an O vacancy in amorphous InGaZnO4 of low density (5.24 g/cm³), 168-atom sample no. 5, Fermi level at the conduction band minimum, against ½O2 | DD-PBE0 (remark: a learned potential made the glass; not checked against measurements) | defect formation energy at the lowest-energy site, q = 0: 2.55 eV